compound; space group; functional; result
InVC2; R3m; PET-OMat-S (machine-learned potential); E_form 0.65 eV atom⁻¹
Fe2V3Nb3; R3m, No. 160; revPBE; average DOS within approximately ±0.2 eV of the Fermi level 0.807 states/eV per atom